r²SCAN+rVV10//rev-vdW-DF2 predicts that the bond-breaking step that turns adsorbed Ti(NH2)Cl2 into adsorbed Ti(NH)Cl2 plus hydrogen adatom on N/Ti-terminated TiN(100) (remark: this method puts whole depositions too far uphill) has a reaction energy E_rxn, non-interacting separate adsorbates of 0.25 eV.
rev-vdW-DF2 gives the reaction Mo((CH3)3CN)2(N(CH3)2)(NH3)* → Mo((CH3)3CN)2(N(CH3)2)* + NH3* on Mo/N-terminated β-Mo2N(001) (remark: this method puts whole depositions too far uphill; the program warned about an electronic state) a reaction energy E_rxn, non-interacting separate adsorbates of -0.64 eV.
HSE06-D3(BJ)//r²SCAN+rVV10 predicts that the reaction Mo(cht)(CO)3 → Mo(cht)(CO)2* + CO (Mo(cht)(CO)3 = tricarbonyl(cycloheptatriene)molybdenum) at a full inhibitor layer of bis(dimethylamino)dimethylsilane (bound by SiMe2(NMe2)2 + H* → SiC4H12N* + C2H7N; 1.8 per nm²) on amorphous Al2O3 with 7.2 OH/nm² (1.11 nm² of surface per supercell) (remark: not checked against measurements; one patch of a glass that a learned potential made; the slab has a lower form) has an overall reaction energy, separated reactants to separated products of 1.69 eV.
rev-vdW-DF2 predicts that the reaction Si2H6* → 2 SiH3* on Si-terminated C54-TiSi2(111) precovered with 4.4 CH3CH(CH3)O per nm² (slab area 1.36 × 10⁻¹⁴ cm² per cell) (remark: not checked against measurements; the surface itself rearranges; the layer rearranges into a lower form than its reference; an adsorbed state may be short-lived; the layer has a lower arrangement that the search missed; the search may have missed a lower arrangement of the layer) has a reaction energy E_rxn, non-interacting separate adsorbates of 0.76 eV.
rev-vdW-DF2//r²SCAN+rVV10 gives the reaction Hf(NMe2)4 → Hf(NMe2)3* + NMe2* (Hf(NMe2)4 = tetrakis(dimethylamido)hafnium) on amorphous Ta2O5 with 4.7 OH per nm² (1.27 nm² cell) (remark: not checked against measurements; one patch of a glass that a learned potential made; the slab has a lower form) a reaction energy from the separated reactants to the adsorbed products of -1.76 eV.
ωB97M-V//r²SCAN+rVV10 with a CCSD(T) cluster correction gives the reaction SiHSiH3(g) + H* → SiH2(SiH3)* (insertion in a surface bond) at a surface Si atom that is rebonded to a step on hydrogen-terminated Si(001)-2×1 surface with SB steps in the rebonded configuration (slab model with a 4.73 nm² lateral cell) (remark: not checked against measurements; a structure isn't fully relaxed) an energy change on going from the separated reactants to the product of -2.90 eV.
PBE0-D3(BJ) on r²SCAN+rVV10 geometries gives the reaction Ta-N + HF → Ta-F + H-N of one molecule with one Ta-N bond in non-crystalline Ta3N5 (lowest-lying among such bonds considered) (remark: the same calculation in r2SCAN+rVV10 missed its lab check on reaction energies; a learned potential made the glass; the search is unsure in glasses with a metal; the attacked bond doesn't fully break) a reaction energy ΔE referenced to the isolated molecule and the bare glass, negative if favorable of -1.86 eV.
rev-vdW-DF2 predicts that ligand dissociation Cu(CH3CH(CH2)CH3)* → Cu* + CH3CH(CH2)CH3* on the Al-terminated (001) face of θ-CuAl2 (remark: this method puts whole depositions too far uphill; the surface itself rearranges) has a reaction energy E_rxn, non-interacting separate adsorbates of -0.07 eV.
optB88-vdW//r²SCAN+rVV10 gives the reaction Mo(NtBu)2(NMe2)2 → Mo(NtBu)2(NMe2)* + NMe2* (Mo(NtBu)2(NMe2)2 = bis(tert-butylimido)bis(dimethylamido)molybdenum) at a full inhibitor layer of pyridine (bound by pyridine → C5H4N* + ½ H2; 4.6 per nm²), less one molecule per cell, on bare (110) face of molybdenum (1.54 nm² of surface per supercell) (remark: not checked against measurements) a reaction energy from the separated reactants to the adsorbed products of -0.24 eV.
rev-vdW-DF2 predicts that the reaction Co(acac)2* → Co(CH3C(O)CHC(CH2)O)(acac)* + H* on Co/Si-terminated CoSi(100) (acac: acetylacetonate) (remark: this method puts whole depositions too far uphill) has a reaction energy E_rxn, non-interacting separate adsorbates of 0.27 eV.
ωB97M-V//r²SCAN+rVV10 predicts that the reaction N-H* + HfCp(NMe2)3 → N-Hf(C5H5)(NMe2)2* + HNMe2 (HfCp(NMe2)3 = (cyclopentadienyl)tris(dimethylamido)hafnium) at a full inhibitor layer of methanesulfonic acid (bound by MeSO3H + NH2* → CH3SO3* + NH3; 3.4 per nm²), less one molecule per cell, on amorphous Si3N4 with 4.3 NH2 and 4.3 NH per nm² (1.16 nm² cell) (remark: not checked against measurements; its edge-sharing tetrahedra may be unusually reactive; one patch of a glass that a learned potential made; the slab has a lower form) has an overall reaction energy, separated reactants to separated products of 0.03 eV.
rev-vdW-DF2 predicts that the surface reaction Cp_ad → cyclo[CCHCHCHCH]_ad + H_ad on RhAl(110) terminated by Al and Rh (remark: not checked against measurements) has a reaction energy E_rxn, non-interacting separate adsorbates of 0.45 eV.